crystal & space group & method & remark & result \\
\hline
La$_{4}$O$_{3}$N & Cmmm & r2SCAN & - & average atomic basin volume of lanthanum from Bader analysis 20.7 Å³; average atomic basin volume of oxygen from Bader analysis 13.6 Å³; average atomic basin volume of nitrogen from Bader analysis 15.5 Å³ \\
Pd$_{8}$AlSi$_{2}$ & C2/m & r2SCAN & - & reflectance at 450 nm 52 %; reflectance at 550 nm 55 %; reflectance at 633 nm 55 %; reflectance at 650 nm 55 % \\
YMnRuC$_{2}$ & I$\bar{4}$m2 & r2SCAN & metallic, and in good metals electrons carry most of the heat & B/G 3.04; speed of sound (longitudinal) 5.68 km/s; shear-wave speed c$_{s}$ 2.72 km/s; average sound velocity 3.06 km/s; Debye temperature θ$_{D}$ 389 K; minimal lattice thermal conductivity (k$_{min}$) 1.1 W/mK \\
CaIrVO$_{6}$ & C2/c & r2SCAN & - & average spin moment per Ir atom including induced moments 2 Bohr magnetons \\
Pd$_{8}$Al$_{2}$S & C2/m & r2SCAN & - & 4d-projected electron count per Pd site in the occupied bands 9.3; centroid of the occupied Pd 4d PDOS (E$_{F}$ = 0) -2.96 eV; 3p-projected electron count per Al site in the occupied bands 2.0; centroid of the occupied Al 3p PDOS (E$_{F}$ = 0) -3.88 eV; 3p-projected electron count per S site in the occupied bands 4.3; centroid of the occupied S 3p PDOS (E$_{F}$ = 0) -6.08 eV \\
Ni$_{5}$O$_{8}$ & Imm2 & r2SCAN+U & - & second-order elastic constant C$_{44}$ 59.7 GPa; second-order elastic constant C$_{55}$ 76.6 GPa; second-order elastic constant C$_{66}$ 24.7 GPa \\
C$_{24}$H$_{30}$B$_{2}$N$_{2}$O$_{2}$ & P$\bar{1}$ & r2SCAN+rVV10 & - & average volume per atom 8.2 Å³/atom \\
Rh5PdGa6 & Immm & r2SCAN & - & spectral position of the reflectivity minimum 580 nm; R$_{min}$ at the reflectivity dip 42 % \\
Yb$_{3}$Pd$_{2}$Ga$_{9}$ & Immm & r2SCAN & - & calculated band gap in the presence of spin-orbit coupling 0.00 eV \\
CaCuSb & P6$_{3}$/mmc & r2SCAN & - & imaginary dielectric function ε$_{2}$ (interband only) at 3 eV 11; imaginary dielectric function ε$_{2}$ (interband only) at 5 eV 6.7 \\
Ca4Pt & Pm-3m & r2SCAN & - & optical absorption per unit volume of a small spherical particle in water between 400 and 700 nm 56 μm²/μm³; optical absorption per unit volume of a small spherical particle in water between 700 and 1350 nm 5.5 μm²/μm³ \\
Sc3Cu2Ga4 & C2/m & r2SCAN & - & mean Bader charge on scandium atoms 1.53 e; mean Bader charge on copper atoms -0.80 e; mean Bader charge on gallium atoms -0.75 e \\
MgVTeO$_{6}$ & P$\bar{3}$1c & r2SCAN & - & 2p-projected electron count per O site in the occupied bands 5.0; occupied O 2p band centre relative to the VBM -4.07 eV \\
Ta$_{2}$RuB$_{2}$ & P4/mbm & r2SCAN & - & nearest-neighbour B–B distance 1.89 Å; shortest Ru–B bond length 2.34 Å; shortest Ta–B bond length 2.44 Å \\
CsRb2Au3P2 & R-3m & HSE06 & - & calculated energy band gap 1.81 eV \\
Ba$_{8}$GeN$_{2}$ & C2/m & r2SCAN+rVV10 & - & absolute value of the nuclear quadrupole coupling constant of nitrogen 0.269 MHz; highest nuclear quadrupole resonance frequency of nitrogen 0.240 MHz \\
Ti6O11(OH)2 & C2/m & r2SCAN & - & second-order elastic constant C$_{44}$ 61.0 GPa; second-order elastic constant C$_{55}$ 32.4 GPa; second-order elastic constant C$_{66}$ 14.5 GPa; second-order elastic constant C$_{15}$ 21.3 GPa; second-order elastic constant C$_{25}$ 10.8 GPa; second-order elastic constant C$_{35}$ 22.8 GPa \\
AuP & Imma & r2SCAN & - & m$_{e}$* 0.23 mₑ \\
SrPdRuO$_{6}$ & P312 & r2SCAN & - & shortest Ru–O bond length 1.92 Å; shortest Pd–O bond length 1.98 Å; shortest Sr–O bond length 2.52 Å \\
Ti$_{2}$RhAu & P4/mmm & r2SCAN & - & lightness (L*) 75; colour parameter a* 7; color parameter b* 1; CIELAB chroma 7 \\
Sr$_{4}$AsI$_{5}$ & C2/m & r2SCAN+rVV10 & - & b-axis hole effective mass 0.45 mₑ; hole effective mass along [001] 3.5 mₑ; m$_{h}$* normal to the bc plane 50 mₑ \\
Y$_{2}$S$_{3}$ & Pnma & r2SCAN & - & m$_{e}$* 0.48 mₑ \\
Co2F5 & P-1 & r2SCAN+U shifted to the HSE06 gap & - & calculated absorption onset relative to the band gap 1.11 eV; direct absorption onset at α = 10 μm⁻¹ 3.26 eV; direct optical absorption coefficient α at λ = 589 nm 0.00 per μm; ideal solar cell efficiency η (thickness L = 0.5 μm, direct absorption) 2.5 % \\
AcCoOsO6 & P312 & r2SCAN+U & - & Co atomic magnetic moment μ(Co) 0.04 Bohr magnetons; Os atomic magnetic moment μ(Os) 0.86 Bohr magnetons \\
K7Ag3O8 & P1 & r2SCAN & - & m$_{h}$* at 6° from [1$\bar{1}$0] 8.4 mₑ; hole band mass in a direction inclined at 16° to [001] 35 mₑ \\
LiSr$_{3}$Bi$_{2}$H & Pnma & r2SCAN+rVV10 & - & calculated energy band gap 1.36 eV \\
YZr4S8 & R-3m & r2SCAN & - & enthalpy of formation -1.95 eV/atom \\
Pt$_{2}$Zn & P2/m & r2SCAN & - & imaginary dielectric function ε$_{2}$ (interband only) at 3 eV 11; imaginary dielectric function ε$_{2}$ (interband only) at 5 eV 5.9 \\
ScAuZn & P$\bar{6}$2m & r2SCAN & - & shortest Au–Zn bond length 2.65 Å; shortest Sc–Au bond length 2.84 Å \\
Li$_{2}$GaAlS$_{4}$ & I$\bar{4}$ & HSE06 & - & calculated energy band gap 4.57 eV \\
Y$_{2}$FeZn & P4/mmm & r2SCAN & - & mean Bader charge on yttrium atoms 1.41 e; mean Bader charge on iron atoms -1.49 e; mean Bader charge on zinc atoms -1.33 e \\
Fr$_{2}$GeB$_{4}$O$_{9}$ & C2 & r2SCAN + SOC & - & valence-band spin splitting 33 meV; spin splitting of the conduction band 0.00 meV \\